Calculated properties

- Cl₅O₆Si₂Tb₃ (C2/m): hybrid DFT (HSE06) (remark: 4f levels left out) computed E_g 6.18 eV
- I₆LiPb₂Rb (R3): r2SCAN+rVV10 V_zz at the Rb nucleus 1.46 ×10²¹ V/m², η_Q(Rb) 0.00, magnitude of C_Q(Rb) 4.73 MHz, highest Rb NQR frequency 2.36 MHz, V_zz at the Li nucleus 0.00 ×10²¹ V/m²
- La₂Rh₄Si₃Ti (P4̄m2): DFT (r2SCAN) reflectivity at 450 nm 46 %, reflectivity at 550 nm 51 %, reflectivity at 633 nm 45 %, reflectivity at 650 nm 46 %
- Sc₄Se₅Y (Immm): DFT (r2SCAN) stiffness coefficient c11 143 GPa, stiffness coefficient c12 25.6 GPa, stiffness coefficient c13 92.5 GPa, stiffness coefficient c22 207 GPa, stiffness coefficient c23 26.1 GPa, stiffness coefficient c33 143 GPa